InAl5As6 (P-4m2), C substituting for As (site 2 of 3), 1 in 12; DD-RSH-CAM (remark: doubtful); total spin moment ms of the cell 0.500 Bohr magnetons; max. atomic spin moment ms 0.165 Bohr magnetons
AlSb, Ta incorporated on the Al sublattice, 1 in 27; GGA-PBEsol; total spin moment ms of the cell 2 Bohr magnetons; max. atomic spin moment ms 1.111 Bohr magnetons